formula  symmetry  system  method  remark  result
Nb2PdSe4  C2/m  -  PBEsol+DMFT  -  max. long-lived d moment (PM state) 0.145 Bohr magnetons; largest equal-time local magnetic moment of any d shell 1.692 Bohr magnetons; quasiparticle mass renormalisation 1.124
cubic LiTlGeF6  F-43m, No. 216  -  PBEsol  -  min. optical phonon freq. at Γ (imag. as negative) 86.18 cm⁻¹; ⟨ε_∞⟩ 2.518; zero-frequency electronic refractive index (directional average) 1.587; birefringence Δn (n_e − n_o) 0.000
orthorhombic CoRhNiAg intermetallic  Cmm2, No. 35  keeping the RuRhNiAg lattice  PBEsol  -  magnetic moment per atom 0.8 μB per atom
Nb5Te4  I4/m  +1% uniaxial strain along [001]  r2SCAN  -  density of electronic states g(E) within roughly 0.2 eV on either side of the Fermi level 0.593 states/eV per atom; uniaxial stress (tension positive) 0.686 GPa
trigonal Li3AcBi2 intermetallic  P-3m1, No. 164  -  HSE06  -  volume 26 Å^3/atom
In4N2AsSb  Pmm2  -  r2SCAN  -  bulk modulus B_0 78 GPa
tetragonal WCo3Si5 (tungsten cobalt silicide)  I-4m2, No. 119  (001) plane strained biaxially by -0.8%  PBEsol  -  volume 13 Å^3/atom
tetragonal Co2Pt2Ni3Al7 intermetallic  P4/mmm, No. 123  (001) plane strained biaxially by +2%  PBEsol  -  strain component in the direction normal to (001) -3.194 %
monoclinic Ga2SeSTe  Cc, No. 9  [010], [001] shear strain component = +4.5%  mTASK  -  calculated E_gap 3.0 eV
CoSn  C2/m  -  r2SCAN  -  length of lattice vector a 12.42 Å; length of lattice vector b 4.070 Å; cell parameter along the c axis 5.180 Å; density ρ 9.164 g/cm³; average nearest-neighbor distance ⟨d_NN⟩ 2.544 Å; conventional unit cell angle β 100.5 deg
monoclinic TaNbPdTe6 (tantalum niobium palladium telluride)  Cm, No. 8  -  rev-vdW-DF2  doubtful: it includes the strain energy of another functional's geometry  formation energy from the elements -0.3 eV atom⁻¹
W2Pt4Ni3  C2/m  -2.4% uniaxial strain along [100]  HSE06  -  density of electronic states g(E) within roughly 0.2 eV on either side of the Fermi level 0.346 states/eV per atom